{"compound": "RuIrCuAl3", "space_group": "P2/m", "method": "SevenNet-0 (machine-learned potential)", "polycrystalline shear modulus in the Voigt-Reuss-Hill approximation [GPa]": 47.15, "VRH-averaged elastic modulus E [GPa]": 126.3, "Poisson's ratio ν_H in the Hill approximation": 0.339, "polycrystalline P-wave velocity [km s⁻¹]": 5.128, "isotropic aggregate V_S [km s⁻¹]": 2.531, "θ_D^el [K]": 332.5}
{"compound": "ZnTl₂Se₄ (zinc thallium selenide)", "space_group": "#111", "method": "PET-OMAD-S (machine-learned potential)", "polycrystalline shear modulus in the Voigt-Reuss-Hill approximation [GPa]": 16.77, "VRH-averaged elastic modulus E [GPa]": 43.04, "elastic stiffness constant C11 [GPa]": 46.92, "elastic stiffness constant C12 [GPa]": 24.99, "elastic stiffness constant C13 [GPa]": 27.58, "elastic stiffness constant C33 [GPa]": 44.01}
{"compound": "intermetallic Ti₂MoAl", "space_group": "#123", "method": "PET-OMAD-S (machine-learned potential)", "polycrystalline shear modulus in the Voigt-Reuss-Hill approximation [GPa]": 53.02, "VRH-averaged elastic modulus E [GPa]": 140.3, "elastic stiffness constant C11 [GPa]": 196.2, "elastic stiffness constant C12 [GPa]": 118.5, "elastic stiffness constant C13 [GPa]": 93.36, "elastic stiffness constant C33 [GPa]": 192.7}
{"compound": "In₂Ga₅N₇ (indium gallium nitride)", "space_group": "#119", "method": "PET-OMAD-S (machine-learned potential)", "polycrystalline shear modulus in the Voigt-Reuss-Hill approximation [GPa]": 78.45, "VRH-averaged elastic modulus E [GPa]": 202.8, "elastic stiffness constant C11 [GPa]": 293.9, "elastic stiffness constant C12 [GPa]": 62.19, "elastic stiffness constant C13 [GPa]": 131.8, "elastic stiffness constant C33 [GPa]": 229.6}
{"compound": "V3NbC2N2", "space_group": "Pmm2", "method": "PET-OMat-S (machine-learned potential)", "polycrystalline shear modulus in the Voigt-Reuss-Hill approximation [GPa]": 192.6, "VRH-averaged elastic modulus E [GPa]": 479.5, "Poisson's ratio ν_H in the Hill approximation": 0.244, "polycrystalline P-wave velocity [km s⁻¹]": 9.382, "isotropic aggregate V_S [km s⁻¹]": 5.456, "θ_D^el [K]": 849.4}
{"compound": "intermetallic Mg₆InAl", "space_group": "#38", "method": "DFT-PBEsol", "polycrystalline shear modulus in the Voigt-Reuss-Hill approximation [GPa]": 15.87, "VRH-averaged elastic modulus E [GPa]": 42.40, "Poisson's ratio ν_H in the Hill approximation": 0.336, "polycrystalline P-wave velocity [km s⁻¹]": 4.811, "isotropic aggregate V_S [km s⁻¹]": 2.393, "θ_D^el [K]": 287.3}
{"compound": "Ta8Hg", "space_group": "I4/mmm", "method": "PET-OMat-S (machine-learned potential)", "polycrystalline shear modulus in the Voigt-Reuss-Hill approximation [GPa]": 54.07, "VRH-averaged elastic modulus E [GPa]": 147.4, "elastic stiffness constant C11 [GPa]": 223.1, "elastic stiffness constant C12 [GPa]": 164.3, "elastic stiffness constant C13 [GPa]": 153.4, "elastic stiffness constant C33 [GPa]": 223.1}
{"compound": "intermetallic TaRh₇", "space_group": "#225", "method": "PET-MAD-S 1.6 (machine-learned potential)", "polycrystalline shear modulus in the Voigt-Reuss-Hill approximation [GPa]": 134.6, "VRH-averaged elastic modulus E [GPa]": 341.9, "elastic stiffness constant C11 [GPa]": 373.7, "elastic stiffness constant C12 [GPa]": 184.8, "elastic stiffness constant C44 [GPa]": 170.6, "Poisson's ratio ν_H in the Hill approximation": 0.270}
{"compound": "BiAsSeTe2", "space_group": "P2/m", "method": "rVV10", "polycrystalline shear modulus in the Voigt-Reuss-Hill approximation [GPa]": 19.74, "VRH-averaged elastic modulus E [GPa]": 49.76, "maximum phonon frequency at Γ (simulation cell) [cm-1]": 175.2, "Poisson's ratio ν_H in the Hill approximation": 0.261}
{"compound": "K₂CdSnBr₆ (potassium cadmium tin bromide)", "space_group": "#146", "method": "PET-MAD-S 1.6 (machine-learned potential)", "polycrystalline shear modulus in the Voigt-Reuss-Hill approximation [GPa]": 7.28, "VRH-averaged elastic modulus E [GPa]": 19.79, "elastic stiffness constant C11 [GPa]": 36.74, "elastic stiffness constant C12 [GPa]": 23.21, "elastic stiffness constant C13 [GPa]": 17.41, "elastic stiffness constant C33 [GPa]": 26.82}
{"compound": "CsHgF", "space_group": "P4/nmm", "method": "PET-MAD-S 1.6 (machine-learned potential)", "polycrystalline shear modulus in the Voigt-Reuss-Hill approximation [GPa]": 6.37, "VRH-averaged elastic modulus E [GPa]": 17.19, "elastic stiffness constant C11 [GPa]": 29.97, "elastic stiffness constant C12 [GPa]": 22.55, "elastic stiffness constant C13 [GPa]": 11.41, "elastic stiffness constant C33 [GPa]": 24.56}
{"compound": "intermetallic PdNi₂Tl", "space_group": "#123", "method": "MACE-MPA-0 (machine-learned potential)", "polycrystalline shear modulus in the Voigt-Reuss-Hill approximation [GPa]": 46.77, "VRH-averaged elastic modulus E [GPa]": 124.5, "elastic stiffness constant C11 [GPa]": 169.0, "elastic stiffness constant C12 [GPa]": 101.5, "elastic stiffness constant C13 [GPa]": 104.1, "elastic stiffness constant C33 [GPa]": 148.3}
{"compound": "Al5 As3 P2", "space_group": "#8", "method": "PET-OMAD-S (machine-learned potential)", "polycrystalline shear modulus in the Voigt-Reuss-Hill approximation [GPa]": 37.92, "VRH-averaged elastic modulus E [GPa]": 97.12, "Poisson's ratio ν_H in the Hill approximation": 0.280, "Vickers hardness H_V from an empirical formula [GPa]": 5.726, "polycrystalline P-wave velocity [km s⁻¹]": 6.230, "isotropic aggregate V_S [km s⁻¹]": 3.441}
{"compound": "NiB₄ (nickel boride)", "space_group": "#166", "method": "MACE-MPA-0 (machine-learned potential)", "polycrystalline shear modulus in the Voigt-Reuss-Hill approximation [GPa]": 132.9, "VRH-averaged elastic modulus E [GPa]": 333.1, "elastic stiffness constant C11 [GPa]": 359.1, "elastic stiffness constant C12 [GPa]": 118.7, "elastic stiffness constant C13 [GPa]": 161.8, "elastic stiffness constant C33 [GPa]": 448.7}
{"compound": "ScTaO₄ (scandium tantalate)", "space_group": "#12", "method": "SevenNet-l3i5 (machine-learned potential)", "polycrystalline shear modulus in the Voigt-Reuss-Hill approximation [GPa]": 51.44, "VRH-averaged elastic modulus E [GPa]": 139.6, "Poisson's ratio ν_H in the Hill approximation": 0.357, "polycrystalline P-wave velocity [km s⁻¹]": 6.360, "isotropic aggregate V_S [km s⁻¹]": 2.999, "θ_D^el [K]": 416.7}
{"compound": "intermetallic Pd₂CuIn", "space_group": "#139", "method": "PET-OMat-S (machine-learned potential)", "polycrystalline shear modulus in the Voigt-Reuss-Hill approximation [GPa]": 46.27, "VRH-averaged elastic modulus E [GPa]": 124.6, "elastic stiffness constant C11 [GPa]": 180.6, "elastic stiffness constant C12 [GPa]": 102.6, "elastic stiffness constant C13 [GPa]": 120.2, "elastic stiffness constant C33 [GPa]": 171.5}
{"compound": "intermetallic Mg₂Y₂ZnAu₃", "space_group": "#107", "method": "PET-MAD-S 1.6 (machine-learned potential)", "polycrystalline shear modulus in the Voigt-Reuss-Hill approximation [GPa]": 26.90, "VRH-averaged elastic modulus E [GPa]": 71.60, "elastic stiffness constant C11 [GPa]": 114.7, "elastic stiffness constant C12 [GPa]": 25.76, "elastic stiffness constant C13 [GPa]": 62.64, "elastic stiffness constant C33 [GPa]": 113.6}
{"compound": "Ge4 Sn1 Te5", "space_group": "#166", "method": "PET-MAD-S 1.6 (machine-learned potential)", "polycrystalline shear modulus in the Voigt-Reuss-Hill approximation [GPa]": 31.80, "VRH-averaged elastic modulus E [GPa]": 77.38, "elastic stiffness constant C11 [GPa]": 86.42, "elastic stiffness constant C12 [GPa]": 16.42, "elastic stiffness constant C13 [GPa]": 33.35, "elastic stiffness constant C33 [GPa]": 70.96}
{"compound": "RhPt2Zn", "space_group": "P4/mmm", "method": "PET-MAD-S 1.6 (machine-learned potential)", "polycrystalline shear modulus in the Voigt-Reuss-Hill approximation [GPa]": 76.80, "VRH-averaged elastic modulus E [GPa]": 205.7, "elastic stiffness constant C11 [GPa]": 277.3, "elastic stiffness constant C12 [GPa]": 197.1, "elastic stiffness constant C13 [GPa]": 175.5, "elastic stiffness constant C33 [GPa]": 269.5}
{"compound": "MgB2SiO6", "space_group": "R-3", "method": "DFT-PBEsol", "polycrystalline shear modulus in the Voigt-Reuss-Hill approximation [GPa]": 111.8, "VRH-averaged elastic modulus E [GPa]": 275.6, "elastic stiffness constant C11 [GPa]": 450.3, "elastic stiffness constant C12 [GPa]": 111.3, "elastic stiffness constant C13 [GPa]": 65.60}
{"compound": "Zr5CN4", "space_group": "P-6m2", "method": "MACE-MPA-0 (machine-learned potential)", "polycrystalline shear modulus in the Voigt-Reuss-Hill approximation [GPa]": 82.51, "VRH-averaged elastic modulus E [GPa]": 221.6, "elastic stiffness constant C11 [GPa]": 421.4, "elastic stiffness constant C12 [GPa]": 160.5, "elastic stiffness constant C13 [GPa]": 104.3, "elastic stiffness constant C33 [GPa]": 539.9}
{"compound": "K2Na2Cd4Bi3As", "space_group": "I4mm", "method": "DFT-PBEsol", "polycrystalline shear modulus in the Voigt-Reuss-Hill approximation [GPa]": 9.28, "VRH-averaged elastic modulus E [GPa]": 24.66, "maximum phonon frequency at Γ (simulation cell) [cm-1]": 156.1, "ΔE_mix vs. P4mm KNaCd₂Bi₂ and P4mm KNaCd₂As₂ [meV atom⁻¹]": 14.78, "Poisson's ratio ν_H in the Hill approximation": 0.328, "polycrystalline P-wave velocity [km s⁻¹]": 2.464}
{"compound": "Sc₄Al₃N₇ (scandium aluminum nitride)", "space_group": "#160", "method": "DFT-PBEsol", "polycrystalline shear modulus in the Voigt-Reuss-Hill approximation [GPa]": 162.5, "VRH-averaged elastic modulus E [GPa]": 394.2, "elastic stiffness constant C11 [GPa]": 460.7, "elastic stiffness constant C12 [GPa]": 127.0, "elastic stiffness constant C13 [GPa]": 93.89}
{"compound": "C1 Hf3 N3 Zr1", "space_group": "#47", "method": "PET-OMAD-S (machine-learned potential)", "polycrystalline shear modulus in the Voigt-Reuss-Hill approximation [GPa]": 156.7, "VRH-averaged elastic modulus E [GPa]": 388.5, "Poisson's ratio ν_H in the Hill approximation": 0.240, "polycrystalline P-wave velocity [km s⁻¹]": 6.152, "isotropic aggregate V_S [km s⁻¹]": 3.599, "θ_D^el [K]": 523.7}
{"compound": "Y2In2Se3S3", "space_group": "Cm", "method": "PET-OMat-S+D3(BJ) (machine-learned potential)", "polycrystalline shear modulus in the Voigt-Reuss-Hill approximation [GPa]": 18.31, "VRH-averaged elastic modulus E [GPa]": 47.11, "maximum phonon frequency at Γ (simulation cell) [cm-1]": 342.3, "ΔE_mix vs. P3m1 YInSe₃ and P3m1 YInS₃ [meV atom⁻¹]": 3.140, "Poisson's ratio ν_H in the Hill approximation": 0.287}
{"compound": "Cl2 F4 K2 Ti1", "space_group": "#12", "method": "PBE0", "polycrystalline shear modulus in the Voigt-Reuss-Hill approximation [GPa]": 8.86, "VRH-averaged elastic modulus E [GPa]": 22.57, "maximum phonon frequency at Γ (simulation cell) [cm-1]": 602.2, "Poisson's ratio ν_H in the Hill approximation": 0.274, "polycrystalline P-wave velocity [km s⁻¹]": 3.380, "isotropic aggregate V_S [km s⁻¹]": 1.887}
{"compound": "CaSnSe2", "space_group": "R-3m", "method": "PET-OMAD-S (machine-learned potential)", "polycrystalline shear modulus in the Voigt-Reuss-Hill approximation [GPa]": 28.40, "VRH-averaged elastic modulus E [GPa]": 71.92, "elastic stiffness constant C11 [GPa]": 83.61, "elastic stiffness constant C12 [GPa]": 26.74, "elastic stiffness constant C13 [GPa]": 40.27, "elastic stiffness constant C33 [GPa]": 80.51}
{"compound": "Br4 Ca1 I2 Th1", "space_group": "#5", "method": "rVV10", "polycrystalline shear modulus in the Voigt-Reuss-Hill approximation [GPa]": 9.34, "VRH-averaged elastic modulus E [GPa]": 23.77, "maximum phonon frequency at Γ (simulation cell) [cm-1]": 203.7, "ΔE_mix vs. C2/m CaThI₆ and C2/m CaThBr₆ [meV atom⁻¹]": -1.449, "Poisson's ratio ν_H in the Hill approximation": 0.272}
{"compound": "Cd₃Zn₄S₇ (cadmium zinc sulfide)", "space_group": "#160", "method": "SevenNet-l3i5 (machine-learned potential)", "polycrystalline shear modulus in the Voigt-Reuss-Hill approximation [GPa]": 20.54, "VRH-averaged elastic modulus E [GPa]": 55.48, "elastic stiffness constant C11 [GPa]": 91.94, "elastic stiffness constant C12 [GPa]": 45.65, "elastic stiffness constant C13 [GPa]": 42.14, "elastic stiffness constant C33 [GPa]": 113.3}
{"compound": "Y₂Sc₆C (yttrium scandium carbide)", "space_group": "#225", "method": "SevenNet-0 (machine-learned potential)", "polycrystalline shear modulus in the Voigt-Reuss-Hill approximation [GPa]": 11.62, "VRH-averaged elastic modulus E [GPa]": 32.50, "elastic stiffness constant C11 [GPa]": 67.56, "elastic stiffness constant C12 [GPa]": 46.55, "elastic stiffness constant C44 [GPa]": 12.43, "Poisson's ratio ν_H in the Hill approximation": 0.399}
{"compound": "intermetallic AlZrIn₆", "space_group": "#123", "method": "PET-MAD-S 1.6 (machine-learned potential)", "polycrystalline shear modulus in the Voigt-Reuss-Hill approximation [GPa]": 21.62, "VRH-averaged elastic modulus E [GPa]": 58.11, "elastic stiffness constant C11 [GPa]": 93.20, "elastic stiffness constant C12 [GPa]": 49.56, "elastic stiffness constant C13 [GPa]": 48.55, "elastic stiffness constant C33 [GPa]": 80.89}
{"compound": "As1 Bi2 Nb2 Ta1", "space_group": "#44", "method": "DFT-PBEsol", "polycrystalline shear modulus in the Voigt-Reuss-Hill approximation [GPa]": 55.27, "VRH-averaged elastic modulus E [GPa]": 146.2, "Poisson's ratio ν_H in the Hill approximation": 0.322, "polycrystalline P-wave velocity [km s⁻¹]": 4.283, "isotropic aggregate V_S [km s⁻¹]": 2.193, "θ_D^el [K]": 266.4}